| Crystal | Symmetry | Case | Functional | Result | measured |
|---|---|---|---|---|---|
| Ti2ReC3 | P63/mmc | - | r2SCAN | bulk elastic modulus 306 GPa | - |
| magnesiochromite (MgCr2O4) | - | - | r2SCAN | shear modulus μ 75 GPa; Young's modulus (Y) 198 GPa | - |
| ordered Cs2Te1.5S1.5 | P2_1 | (011) face | r2SCAN+rVV10 | surface energy σ 0.29 J m⁻² | - |
| Cu2Sc2Ge4O13 | P2_1/m | - | r2SCAN+U | bulk elastic modulus 88 GPa | - |
| B-Ta2O5 | C2/c | no spin | r2SCAN+U | enthalpy of formation -3.20 eV per atom | Ta2O5 (β, orthorhombic): formation enthalpy -2047.3 kJ/mol |
| Ag2MgGeTe4 | I-42m | temperature: 900, bands: hse06 | Boltzmann transport at a constant relaxation time (r2SCAN's bands fitted to HSE06's, with spin-orbit coupling) | S (undoped, T = 900 K) -139 μV K⁻¹ | - |
| Lu2Be2CoGaO8 | P21/c | temperature: 300 | r2SCAN | lattice thermal conductivity along the c axis at 300 K (BTE, r2SCAN) 8.96 W/(m·K) | - |
| RbKSi6As6 | Cm | - | r2SCAN+rVV10 | mean atomic volume 26.0 Å^3/atom | - |
| TiNb4MoSn2 | P-4m2 | - | r2SCAN | density ρ 8.64 g cm⁻³; energy relative to competing phases 36 meV atom⁻¹; cohesive energy 5.54 eV per atom; D(EF) 1.29 per eV per atom | - |
| CsCuGeSe3 | P4cc | - | HSE06 | magnetic moment per atom 0.00 μB/atom | - |
| phenacite (Be2SiO4) | - | temperature: 300 | Boltzmann equation in r2SCAN | average lattice thermal conductivity at 300 K from the Boltzmann transport equation with r2SCAN 60.57 W/(m·K); r2SCAN BTE phonon thermal conductivity κph in the direction of poorest heat conduction at 300 K 50.35 W/(m·K); highest-to-lowest directional ratio of lattice thermal conductivity κl at 300 K obtained by solving the BTE with r2SCAN force constants 1.61; average frequency-normalised phonon linewidth at 300 K (Boltzmann transport, r2SCAN) 0.31 %; fraction of the phonon thermal conductivity carried by interband tunneling at 300 K (r2SCAN BTE) 1.41 % | - |
| Hf2Ta | P-3m1 | - | r2SCAN | enthalpy of formation 0.18 eV per atom | - |
| Li5SrMgBi3 | R3m | - | HSE06+D3 | enthalpy of formation -0.77 eV per atom | - |
| BeAl2S4 | I-4 | temperature: 300 | Boltzmann equation in r2SCAN | Tr(κL)/3 (r2SCAN, T = 300 K) 24.1 W/(m·K); r2SCAN BTE phonon thermal conductivity κph in the direction of poorest heat conduction at 300 K 22.59 W/(m·K); highest-to-lowest directional ratio of lattice thermal conductivity κl at 300 K obtained by solving the BTE with r2SCAN force constants 1.20; average frequency-normalised phonon linewidth at 300 K (Boltzmann transport, r2SCAN) 0.53 %; fraction of the phonon thermal conductivity carried by interband tunneling at 300 K (r2SCAN BTE) 0.28 % | - |
| VSbO4 | P2_1/m | - | r2SCAN+rVV10 | mean atomic volume 15.2 Å^3/atom | - |
| Au3AsS3 | P-3m1 | - | AMSET without the carriers' screening of phonons (r2SCAN's bands fitted to HSE06's, with spin-orbit coupling) | relative contribution of polar optical phonons to electron scattering in the pure crystal at 600 K 92 %; n-type power factor anisotropy at 600 K (AMSET, best-axis peak over worst-axis value at the same doping) 3.1; maximum n-type power factor along the best axis at 600 K (AMSET) 14.8 μW/(cm K²); AMSET n-type conductivity at 600 K for n = 10¹⁹ cm⁻³ 107 S/cm; electron drift mobility μ computed using AMSET at a carrier density of 10¹⁹ cm⁻³ and 600 K 67 cm²/Vs | - |